{"compound": "Ta2VBi", "space_group": "Pm", "method": "r2SCAN+rVV10", "remark": "the magnetic order is undecided", "net spin moment [Bohr magnetons per atom]": 0.01}